Formula  System  Theory  Remark  Average initial-state O 1s BE shift vs. the same atoms in the defect-free cell [eV]
amorphous InGaZnO4 (cooled at 3 K/ps)  13 O atoms (those within 4 Å of the defect) at an O vacancy holding one H (charge +1; as H on metal; the missing O was bonded to 1 In, 1 Ga and 2 Zn; nearest metals Zn at 1.7 Å, Zn at 1.8 Å, Ga at 2.1 Å, In at 3.0 Å and Zn at 3.2 Å)  DFT-r2SCAN  not checked against measurements; a learned potential made the glass; includes a lasting rearrangement of the glass; without the cell's charged background, about 0.2 eV higher per unit of positive charge  0.11